Simulation summary

Formula & Functional & Remark & 0 K thermochemical threshold energy [eV] \\
\hline
gas-phase electron-impact dissociative ionization e + GeFCl3 → GeFCl2⁺ + Cl + 2e & PBE0-D3(BJ)//ωB97X-D3(BJ) & not checked against measurements & 12.72 \\
the gas-phase ion-pair formation e⁻ + GaMe(NH3) → Ga(NH3)⁺ + CH3⁻ + e⁻ & B2GP-PLYP-D3(BJ)//ωB97X-D3(BJ) & not checked against measurements & 7.57 \\